Calculated properties

We ran PW91 on a two-dimensional crystal of InAgCl₄ (space group C2/m) (2-layer-thick film) and found that its electron affinity is 4.8 eV.
When Hf substituting for Ta in TaP (space group P-6m2) (under -1.2% of biaxial strain in the (0001) plane, 1 in 18) is calculated with DFT-PBE, the substitution energy is -0.1 eV.